formula	space group	theory	remark	E_f [eV atom⁻¹]	experimental value
AlGa3H12	R-3m	DFT (PBE)	-	0.19	-
scacchite (MnCl2)	R-3m	DFT-LDA	not the ground state; doubtful: it includes the strain energy of another functional's geometry	-1.02	formation enthalpy -481.3 kJ/mol (scacchite, 298.15 K)